DFT results

r2SCAN predicts that a (111)-oriented surface of Ga2Mn (P4/mmm) has a work function of 4.5 eV.

the study of doping limits (r²SCAN, against HSE06's band edges) predicts that NbO2 (P21/c) has a p-type doping limit above the valence-band top of 0.41 eV and a n-type doping limit below the conduction-band bottom of -0.48 eV.

r2SCAN gives a (100)-oriented surface of Zn3Au2Ba (C2/m) a surface energy of 0.7 J/m².

r2SCAN gives Ba5Sb2O2 (P4/mmm) an electrons' distance to the next band at their edge of 0.63 eV, a holes' least distance to the next band, among the states near their edge of 0.00 eV, a hole mass in the lightest direction of 0.29 mₑ, a hole mass in the heaviest direction of 0.65 mₑ, a distance from the holes' edge to the other spin's of 0.00 eV and a holes' distance to the next band at their edge of 0.00 eV.